At the GGA-PBEsol level, trigonal ordered Ga0.5Al0.5As (P3m1) shows a min. optical phonon freq. at Γ (imag. as negative) of 60.49 cm⁻¹.
According to GGA-PBEsol, MoCoSi (F-43m) has a min. optical phonon freq. at Γ (imag. as negative) of 274.5 cm⁻¹.